Computed values

Calculations on CH₃CH₂CH₂ on Co/Si-terminated CoSi(100) with rev-vdW-DF2 yield a minimum adsorbate–surface C–Si distance of 1.94 angstrom, a C-H bond length of the adsorbed species of 1.14 angstrom and a maximum C–C bond distance in the adsorbate of 1.53 angstrom. Calculations on CH₃CHCH adsorbed on the Si-terminated NiSi₂(111) surface with rev-vdW-DF2 yield a minimum adsorbate–surface C–Si distance of 1.86 angstrom, a C-H bond length of the adsorbed species of 1.10 angstrom and a maximum C–C bond distance in the adsorbate of 1.49 angstrom. Calculations on CH3CH(CH3)NCCH3 adsorbed on Ni/Si-terminated NiSi(111) with rev-vdW-DF2 yield a minimum adsorbate–surface C–Si distance of 1.91 angstrom, a minimum adsorbate–surface N–Si distance of 1.86 angstrom, a maximum C–C bond distance in the adsorbate of 1.53 angstrom and a longest C–N bond in the adsorbed species of 1.49 angstrom. Calculations on phenol adsorbed on bare CoSi2(111), ending in a Si-Co-Si trilayer (coverage 0.91 per nm², intact) with rev-vdW-DF2 yield a shortest C-Si bond length between adsorbate and surface of 1.97 angstrom. With rev-vdW-DF2, we obtain for a cyclo[CH(SiCl₃)CHCHCHCH] adsorbate on C54-structured TiSi₂(111) with Si termination a minimum adsorbate–surface C–Si distance of 1.98 angstrom, a longest Cl–Si bond in the adsorbed species of 2.06 angstrom, a Si-C bond length of the adsorbed species of 1.88 angstrom and a maximum C–C bond distance in the adsorbate of 1.55 angstrom. With rev-vdW-DF2, we obtain for CHCCHCHC adsorbed on the Si-terminated NbSi₂(101̄2) surface a minimum adsorbate–surface C–Si distance of 1.86 angstrom, a minimum adsorbate–surface C–Nb distance of 2.22 angstrom, a maximum C–C bond distance in the adsorbate of 1.51 angstrom and a C-H bond length of the adsorbed species of 1.10 angstrom. With rev-vdW-DF2, we obtain for cyclo[CH(SiH3)CHCHCHCH] adsorbed on Si-terminated PtSi(011) (axes b < a < c) a minimum adsorbate–surface C–Si distance of 1.94 angstrom, a Si-H bond length of the adsorbed species of 1.49 angstrom, a Si-C bond length of the adsorbed species of 1.90 angstrom and a maximum C–C bond distance in the adsorbate of 1.57 angstrom. With rev-vdW-DF2, we obtain for CH2CC adsorbed on Ru/Si-terminated CsCl-type RuSi(110) a minimum adsorbate–surface C–Si distance of 1.84 angstrom, a minimum adsorbate–surface C–Ru distance of 2.08 angstrom, a maximum C–C bond distance in the adsorbate of 1.37 angstrom and a C-H bond length of the adsorbed species of 1.09 angstrom. Calculations on HCN adsorbed on Si-terminated ZrSi2(021) (axes c < a < b) with rev-vdW-DF2 yield a minimum adsorbate–surface C–Si distance of 1.86 angstrom, a minimum adsorbate–surface C–Zr distance of 2.44 angstrom, a minimum adsorbate–surface N–Si distance of 1.73 angstrom, a minimum adsorbate–surface N–Zr distance of 2.26 angstrom, a C-H bond length of the adsorbed species of 1.10 angstrom and a C-N bond length of the adsorbed species of 1.38 angstrom. Calculations on CHNH₂ adsorbed on the Si-terminated (101̄1) surface of hexagonal MoSi₂ with rev-vdW-DF2 yield a minimum adsorbate–surface C–Si distance of 1.89 angstrom, a minimum adsorbate–surface C–Mo distance of 2.27 angstrom, a minimum adsorbate–surface N–Si distance of 1.92 angstrom, a C-H bond length of the adsorbed species of 1.10 angstrom, a C-N bond length of the adsorbed species of 1.51 angstrom and a N-H bond length of the adsorbed species of 1.03 angstrom. With rev-vdW-DF2, we obtain for surface-bound C atom on Si-terminated Mo₃Si(110) a minimum adsorbate–surface C–Si distance of 1.90 angstrom and a minimum adsorbate–surface C–Mo distance of 2.03 angstrom. With rev-vdW-DF2, we obtain for C2 adsorbed on the Si-terminated TaSi₂(101̄2) surface a minimum adsorbate–surface C–Si distance of 1.93 angstrom, a minimum adsorbate–surface C–Ta distance of 2.21 angstrom and an intramolecular C–C bond length of the adsorbed species of 1.46 angstrom. With rev-vdW-DF2, we obtain for CH2CHCH adsorbed on Si-terminated tetragonal WSi2(112) a minimum adsorbate–surface C–Si distance of 1.84 angstrom, a minimum adsorbate–surface C–W distance of 2.43 angstrom, a C-H bond length of the adsorbed species of 1.10 angstrom and a maximum C–C bond distance in the adsorbate of 1.50 angstrom.